crystal, case, functional, remark, result
diamond cubic Si, "carbon–oxygen complex (C_i–O_i), charge +1, spin 1/2, about Cs symmetry, nucleus: Si with 4 Si at 2.33 to 2.36 Å, 3.16 Å from the atom with the most spin, mean of 2 alike", PBEsol on HSE06 geometries, sensitive to the k-mesh, net spin on the atom (in its Voronoi cell) 0.028 electrons
the gas-phase dissociative ionization e⁻ + B(SiH3)2 → B(SiH3)⁺ + SiH3 + 2 e⁻, -, PBE0-D3(BJ)//ωB97X-D3(BJ), not checked against measurements, thermochemical threshold energy at 0 K 11.61 eV